At the DFT (LDA) level, 2H-tin(IV) sulfide (space group P-3m1, trigonal) (biaxially strained by -0.5% in the (0001) plane) shows an energy relative to the unstrained structure of 0.547 meV/atom and an average of the two in-plane principal stresses (tension taken as positive) of -0.775 GPa.
At the GFN1-xTB (tight binding) level, Ga2In3P5 (space group R3m, rhombohedral) (biaxially strained by -1.5% in the (0001) plane) shows an energy relative to the unstrained structure of 4.676 meV/atom and an average of the two in-plane principal stresses (tension taken as positive) of -2.061 GPa.
At the SevenNet-0 (machine-learned potential) level, CsHSO4 (space group P21/c) (-1.6% uniaxial strain along [100]) shows an energy relative to the unstrained structure of 0.273 meV/atom and a σ (uniaxial, tension positive) of -0.329 GPa.
According to PET-MAD-S 1.6 (machine-learned potential), ZrPb2GeN4 (space group Cm, monoclinic) (biaxially strained by -2% in the (100) plane) has an energy relative to the unstrained structure of 5.891 meV/atom and an average of the two in-plane principal stresses (tension taken as positive) of -2.939 GPa.
According to DFT (PBE), Na2ZnHfO4 (space group C2/m) (+2.4% shear strain between [010] and [100]) has an energy relative to the unstrained structure of 0.976 meV/atom and a shear component of the stress tensor of 1.058 GPa.
According to PET-OMAD-S (machine-learned potential), Nb5N6 (space group P63/mcm, hexagonal) ([11-20] axis strained uniaxially by +1.2%) has an energy relative to the unstrained structure of 1.707 meV/atom and a σ (uniaxial, tension positive) of 4.219 GPa.
According to Stillinger-Weber (force field), zinc(II) selenide (space group R3m, rhombohedral) (biaxially strained by +1.5% in the (0001) plane) has an energy relative to the unstrained structure of 3.666 meV/atom and an average of the two in-plane principal stresses (tension taken as positive) of 1.752 GPa.
At the PET-OMat-S (machine-learned potential) level, damiaoite (In2Pt) (biaxially strained by -2% in the (001) plane) shows an energy relative to the unstrained structure of 5.599 meV/atom and an average of the two in-plane principal stresses (tension taken as positive) of -2.069 GPa.
According to PET-OMAD-S+D3(BJ) (machine-learned potential), Zn2MgS2Se (space group P3m1, trigonal) (biaxially strained by -3% in the (0001) plane) has an energy relative to the unstrained structure of 15.55 meV/atom and an average of the two in-plane principal stresses (tension taken as positive) of -4.108 GPa.
According to PET-OMAD-S (machine-learned potential), ZrMoN2 (space group P-6m2) (-1% biaxial strain in the (0001) plane) has an energy relative to the unstrained structure of 2.769 meV/atom and an average of the two in-plane principal stresses (tension taken as positive) of -4.230 GPa.
At the MACE-MPA-0 (machine-learned potential) level, TiHfPb2O6 (space group I4/m, tetragonal) (+3% strain along the [100] axis, no transverse cell relaxation) shows an energy relative to the unstrained structure of 9.069 meV/atom and a σ (uniaxial, tension positive) of 6.922 GPa.
At the EAM (force field) level, AlCuPt2 (space group P4/mmm, tetragonal) (+1% (100) biaxial strain, out-of-plane dimension fixed) shows an energy relative to the unstrained structure of 3.741 meV/atom and an average of the two in-plane principal stresses (tension taken as positive) of 4.208 GPa.
At the DFT (r2SCAN) level, a 2D sheet of WSeTe (+1.5% in-plane biaxial strain) shows an energy relative to the unstrained structure of 6.081 meV/atom and an average in-plane stress (tensile positive) of 1.854 N/m.
According to PET-MAD-S 1.6 (machine-learned potential), NbTaC2 (space group P-6, hexagonal) (biaxially strained by -1.2% in the (0001) plane) has an energy relative to the unstrained structure of 6.621 meV/atom and an average of the two in-plane principal stresses (tension taken as positive) of -7.194 GPa.
According to DFT (PBEsol), fergusonite LaNbO4 (space group C2/c) (+1.5% biaxial strain in the (001) plane) has an energy relative to the unstrained structure of 2.415 meV/atom and an average of the two in-plane principal stresses (tension taken as positive) of 1.931 GPa.
According to SevenNet-l3i5 (machine-learned potential), GeSi3O8 (space group C2, monoclinic) (biaxially strained by -2% in the (001) plane) has an energy relative to the unstrained structure of 2.183 meV/atom and an average of the two in-plane principal stresses (tension taken as positive) of -1.161 GPa.